Calculated properties

When intermetallic CuBe (#221) (in shear on (112) along [-1-11], other stresses relaxed) is calculated with r²SCAN, the small-strain shear modulus is 53 GPa.